clean GaN(10-10), F atom (in C5HF6O2; bonded to C, and to Ga of the surface) of reacted hexafluoroacetylacetone (enol) (split into C5HF6O2 (on Ga and N) and H (on N)), adsorbed at an areal density of 1.01/nm² | PBEsol ΔSCF on r²SCAN+rVV10 geometries (remark: its lab check passed, but had no case like this; other products may be lower) | core-level F 1s binding energy (from the vacuum level of the adsorbate-free surface, calibrated to one measured line): 692.51 eV
monoclinic ZrO2(-111) hydroxylated to 4.5 bridged OH groups/nm², F atom (bonded to S, and to Zr of the surface) of intact adsorbed SF6, adsorbed at an areal density of 0.75/nm² | PBEsol ΔSCF on r²SCAN+rVV10 geometries (remark: its lab check passed, but had no case like this; less sure, as electrons probably drifted into a level that the hole pulls down) | core-level F 1s binding energy (from the vacuum level of the adsorbate-free surface, calibrated to one measured line): 693.55 eV
clean Cu2O(111), F atom (bonded to Cu of the surface) of reacted HF (split into F (on Cu) and H (on O)), adsorbed at an areal density of 0.81/nm² | HSE06 ΔSCF on r²SCAN+rVV10 geometries (remark: its lab check passed, but had no case like this; another termination may be more stable; the surface is metastable, as it has a lower form; includes a rearrangement of the slab; other products may be lower) | core-level F 1s binding energy (from the vacuum level of the adsorbate-free surface, calibrated to one measured line): 687.84 eV
monoclinic HfO2(001) hydroxylated to 7.6 bridged OH groups/nm², F atom (in F5Mo; bonded to Mo; accepting an H bond from O; one of 4 alike) of reacted MoF6 (split into F5MoO (with O from the slab, on Hf) and F (on Hf)), adsorbed at an areal density of 0.95/nm² | PBEsol ΔSCF on r²SCAN+rVV10 geometries (remark: its lab check passed, but had no case like this; other products may be lower) | core-level F 1s binding energy (from the vacuum level of the adsorbate-free surface, calibrated to one measured line): 690.64 eV
TiN(111), with a full layer of O in the places of the next N, and H on one O in three, F atom (bonded to C; one of 2 alike) of intact adsorbed CF2, coverage 1.08 per nm² | RPBE ΔSCF on r²SCAN+rVV10 geometries (remark: its lab check passed, but had no case like this; an idealized termination; at best metastable, as a reacted form is lower) | core-level F 1s binding energy (from the Fermi level, calibrated to one measured line): 686.74 eV
clean AlN(10-10), F atom (in F4Mo; bonded to Mo) of reacted MoF6 (split into F4Mo (on Al and N) and 2 × F (on Al)), adsorbed at an areal density of 1.08/nm² | HSE06 ΔSCF on r²SCAN+rVV10 geometries (remark: its lab check passed, but had no case like this; other products may be lower; less sure, as electrons probably drifted into a level that the hole pulls down) | core-level F 1s binding energy (from the vacuum level of the adsorbate-free surface, calibrated to one measured line): 689.70 eV
bare Al(111) slab, F atom (in F5W; bonded to W, and to Al of the surface; one of 3 alike) of the adsorbed product of the step WF6 → WF5* + F*, adsorbed at an areal density of 0.91/nm² | PBEsol ΔSCF on r²SCAN+rVV10 geometries (remark: its lab check passed, but had no case like this; the product may have lower forms) | core-level F 1s binding energy (from the Fermi level, calibrated to one measured line): 685.46 eV
bare Rh(111) slab, F atom (bonded to 3 Rh of the surface; one of 2 alike) of the adsorbed product of the step WF5* → WF4* + F* (earlier: WF6 dissociates at its bond to F), adsorbed at an areal density of 1.01/nm² | r²SCAN ΔSCF on r²SCAN+rVV10 geometries (remark: its lab check passed, but had no case like this; the product may have lower forms) | core-level F 1s binding energy (from the Fermi level, calibrated to one measured line): 682.65 eV
Al2O3/In0.5Ga0.5As(001) stack (cation-terminated substrate), added F atom (bonded to 1 Ga at 1.79 Å; 0.5 Å into the amorphous Al2O3 from the interface) at a Ga dangling bond (backed by two As and one O) with added F (charge 0; 0.1 Å into the In0.5Ga0.5As from the interface) in a stack | PBEsol ΔSCF on HSE06 geometries (remark: atoms' shifts narrowly missed their lab check; one small model of the interface; the alloy is an ordered stand-in) | core-level F 1s binding energy (from the valence band maximum of In0.5Ga0.5As, calibrated to one measured line): 683.59 eV
bixbyite Y2O3(111) fluorinated to 3.1 bridge-bonded F atoms nm⁻², F atom (in C5HF6O2; bonded to C; 1.6 Å above the adsorbate-free surface's top heavy atom; one of 2 alike) of reacted hexafluoroacetylacetone (enol) (split into C5HF6O2 (on Y) and H (on O)), adsorbed at an areal density of 0.52/nm² | r²SCAN ΔSCF on r²SCAN+rVV10 geometries (remark: its lab check passed, but had no case like this; other products may be lower) | core-level F 1s binding energy (from the vacuum level of the adsorbate-free surface, calibrated to one measured line): 693.58 eV
bare alpha-Al2O3 (0001), F atom (in F3S; bonded to S; F-S 1.56 Å; one of 2 alike) of reacted SF4 (split into F3S (on O) and F (on Al)), adsorbed at an areal density of 0.73/nm² | r²SCAN ΔSCF on r²SCAN+rVV10 geometries (remark: its lab check passed, but had no case like this; other products may be lower; less sure, as electrons probably drifted into a level that the hole pulls down) | core-level F 1s binding energy (from the vacuum level of the adsorbate-free surface, calibrated to one measured line): 693.04 eV
amorphous SiO2 on amorphous InGaZnO4 (model 2), added F atom (bonded to 1 Si at 1.58 Å; 1.5 Å into the amorphous SiO2 from the interface) at an O vacancy with added 2 F (charge 0; at the interface) in a stack | HSE06 ΔSCF (remark: atoms' shifts narrowly missed their lab check; one small model of the interface) | core-level F 1s binding energy (from the valence band maximum of amorphous InGaZnO4, calibrated to one measured line): 683.91 eV
bare Cu(111) slab, F atom (bonded to P; one of 3 alike) of intact adsorbed PF3, adsorbed at an areal density of 1.14/nm² | RPBE ΔSCF on r²SCAN+rVV10 geometries (remark: its lab check passed, but had no case like this) | core-level F 1s binding energy (from the Fermi level, calibrated to one measured line): 687.01 eV
pristine Si0.5Ge0.5(100) with buckled dimers in a p(2×2) arrangement, F atom (in F3Si; bonded to Si; one of 3 alike) of reacted SiF4 (split into F3Si (on Ge) and F (on Si)), adsorbed at an areal density of 0.82/nm² | PBEsol ΔSCF on r²SCAN+rVV10 geometries (remark: its lab check passed, but had no case like this; one random arrangement of the alloy; other products may be lower) | core-level F 1s binding energy (from the vacuum level of the adsorbate-free surface, calibrated to one measured line): 691.56 eV